Calculations on CaRh2GeP (I4mm) with SevenNet-0 (machine-learned potential) (remark: without LO-TO splitting) yield a highest optical phonon frequency at Γ of 287 cm⁻¹.
Calculations on MnRuCoSi (F-43m) with MACE-MPA-0 (machine-learned potential) (remark: without LO-TO splitting) yield a highest optical phonon frequency at Γ of 302 cm⁻¹.
With PET-OMAD-S (machine-learned potential), we obtain for IrRh4 (R-3m) (remark: without LO-TO splitting) a highest optical phonon frequency at Γ of 236 cm⁻¹.
Calculations on tetragonal Ni<sub>2</sub>PdCoFe<sub>4</sub> (I4mm, no. 107) with DFT-r2SCAN (remark: without LO-TO splitting) yield a highest optical phonon frequency at Γ of 289 cm⁻¹.
With DFT-PBEsol, we obtain for Ir2Ni8Zn (C2/m) (remark: without LO-TO splitting) a highest optical phonon frequency at Γ of 273 cm⁻¹.
With DFT-PBEsol, we obtain for cubic AlFeRuTi (F-43m, no. 216) (remark: without LO-TO splitting) a highest optical phonon frequency at Γ of 344 cm⁻¹.
With DFT-PBEsol, we obtain for orthorhombic TaBa<sub>2</sub>RbO<sub>5</sub> (Immm, no. 71) (remark: without LO-TO splitting) a highest optical phonon frequency at Γ of 673 cm⁻¹.
Calculations on monoclinic NiSiO<sub>3</sub> (C2/c, no. 15) with rigid-ion Morse (force field) (remark: without LO-TO splitting) yield a highest optical phonon frequency at Γ of 1011 cm⁻¹.
Calculations on orthorhombic Ga<sub>2</sub>CuBa (Cmcm, no. 63) with PET-MAD-S 1.6 (machine-learned potential) (remark: without LO-TO splitting) yield a highest optical phonon frequency at Γ of 215 cm⁻¹.
Calculations on tetragonal Zn<sub>2</sub>Hf<sub>3</sub> (P4/mmm, no. 123) with DFT-PBEsol (remark: without LO-TO splitting) yield a highest optical phonon frequency at Γ of 176 cm⁻¹.
Calculations on cubic SnCr<sub>4</sub>S<sub>8</sub> (F-43m, no. 216) with DFT-PBEsol (remark: without LO-TO splitting) yield a highest optical phonon frequency at Γ of 352 cm⁻¹.
Calculations on ScAg8 (I4/mmm) with DFT-PBEsol (remark: without LO-TO splitting) yield a highest optical phonon frequency at Γ of 207 cm⁻¹.